First-principles data

At the r2SCAN molecular dynamics level, one impact of a neutral 25 eV He atom on pristine W(100) (incident along the normal, on a line that passes 1.29 Å from W at the top and 1.64 Å from W at the top, slab at 0 K, depths below the host's highest atom, negative above it) (remark: one trajectory, not a mean) shows a distance from the projectile to its nearest atom (at 61.2 fs) of 3.55 Å.